r²SCAN run on trigonal Al3AsSb2 (P3m1, No. 156), at 1 GPa finished: calculated smallest direct gap = 0.876 eV
HSE12s run on tetragonal ordered Mg0.2Zn0.8S (I-4, No. 82) finished: calculated smallest direct gap = 3.750 eV